AgBaAs2 (Cmcm) was studied in r2SCAN+rVV10, where its barium electric field gradient (Vzz) equals 2.27 ×10²¹ V/m², its asymmetry parameter η of the Ba EFG tensor equals 0.10, its magnitude of the Ba quadrupole coupling constant equals 12.9 MHz, its highest zero-field quadrupole resonance frequency of the Ba nuclei equals 6.48 MHz, its silver electric field gradient (Vzz) equals -2.20 ×10²¹ V/m² and its asymmetry parameter η of the Ag EFG tensor equals 0.07. Within r2SCAN, Zn8Ag4Mg (Pmm2) is found to have an average net Bader charge per Mg atom of 1.42 e, an average net Bader charge per Ag atom of -0.43 e and an average net Bader charge per Zn atom of 0.04 e. Within r2SCAN, CsCuF5 (Immm) is found to have a nearest-neighbour bond length d(Cu–F) of 1.76 angstrom and a nearest-neighbour bond length d(Cs–F) of 3.18 angstrom. LaAg8Al4 (I4/mmm) was studied in r2SCAN, where its lanthanum electric field gradient (Vzz) equals 2.05 ×10²¹ V/m², its asymmetry parameter η of the La EFG tensor equals 0.00, its magnitude of the La quadrupole coupling constant equals 10.2 MHz, its highest zero-field quadrupole resonance frequency of the La nuclei equals 2.19 MHz, its aluminum electric field gradient (Vzz) equals 0.83 ×10²¹ V/m² and its asymmetry parameter η of the Al EFG tensor equals 0.89. In5AuBa (P4/mmm) was studied in r2SCAN, where its unscreened Drude ħω_p equals 5.27 eV, its unscreened plasma energy (minimum over polarisation directions) equals 4.72 eV, its lowest plasmon frequency equals 11.10 eV, its plasmonic FOM (−Re ε/Im ε) at 633 nm equals 0.90, its solar absorptance αs (opaque) equals 27 % and its luminous transmittance of a 10 nm thick film equals 22 %. Zn2CuHf (F-43m) was studied in r2SCAN, where its volume-specific absorption cross-section σ_abs/V of a small sphere in H₂O (400–700 nm) equals 16 μm²/μm³ and its volume-specific absorption cross-section σ_abs/V of a small sphere in H₂O (700–1350 nm) equals 7.0 μm²/μm³. Within r2SCAN+rVV10 shifted to the HSE06 gap, octasulfur monoxide (S8O) (Pca2_1) is found to have a n(0) of 2.30, an optical dielectric constant of 5.27, a real part of the complex refractive index at 589 nm of 2.43, an optical birefringence (λ → ∞) of 0.314, a birefringence value (Δn) at λ = 589 nm of 0.399 and an Abbe coefficient of 12. SmSrCsCl6 (P-31c) was studied in r2SCAN+rVV10, where its in-plane electron effective mass m*ab equals 7.0 m0 and its electron m* (∥ c) equals 26 m0. Within HSE06, Cr2GaBiS6 (P2_1/m) is found to have a theoretical minimum vertical gap between the valence and conduction bands of 2.13 eV and a theoretical Eg^SOC of 1.77 eV. Within r2SCAN shifted to the HSE06 gap, CeCuNTe (P4/nmm) is found to have a n(0) of 3.95, an optical dielectric constant of 15.6, a real part of the complex refractive index at 589 nm of 3.69, an optical birefringence (λ → ∞) of 0.013, a birefringence value (Δn) at λ = 589 nm of 0.205 and a direct absorption onset at α = 1 μm⁻¹ of 0.86 eV. Sc2AsS (P6_3/mmc) was studied in r2SCAN (remark: metallic, and in good metals electrons carry most of the heat), where its electronic part of the thermal conductivity at room temperature derived from the electrical resistivity via the W–F law equals 30 W/m·K, its K/G equals 1.51, its longitudinal speed of sound equals 6.54 km s⁻¹, its transverse acoustic velocity equals 3.87 km s⁻¹, its mean sound speed equals 4.29 km s⁻¹, its ΘD equals 475 K and its minimum lattice thermal conductivity κ_min equals 1.1 W/m·K. Pt3SrSi2 (P6/mmm) was studied in r2SCAN, where its G equals 40.4 GPa, its elastic modulus (E) equals 111 GPa, its Poisson's ratio equals 0.38, its crystallographic density Dx equals 11.5 g/cm³, its bulk modulus of elasticity equals 143 GPa and its Ranganathan–Ostoja-Starzewski anisotropy index equals 1.8.